{"formula": "reaction Ru(chd)* → Ru* + chd* on Ru(10-15)", "case": "chd: 1,3-cyclohexadiene", "xc": "r²SCAN+rVV10//rev-vdW-DF2", "remark": "this method puts whole depositions too far uphill", "ΔE of reaction with adsorbates at infinite separation [eV]": 0.07}
{"formula": "wurtzite GaN", "sg": "#186", "case": "nitrogen-site fluorine, charge +2", "xc": "HSE06", "F–Ga distance to the 3 nearest Ga neighbors [Å]": 2.18, "radial force constant kr between F and each of its 3 nearest Ga neighbours [eV/Å²]": -0.5, "4th shortest F–Ga interatomic distance [Å]": 2.30, "bond-stretching force constant k between F and its 4th closest Ga atom [eV/Å²]": -1.2}